{"compound": "ZrNb2ON4", "space_group": "Cmcm, #63", "method": "r2SCAN", "ρ_calc [g cm⁻³]": 5.36, "cohesive energy [eV atom⁻¹]": 6.73}
{"compound": "YCuCl4", "space_group": "I41/a, #88", "method": "r2SCAN+D4", "ρ_calc [g cm⁻³]": 3.73}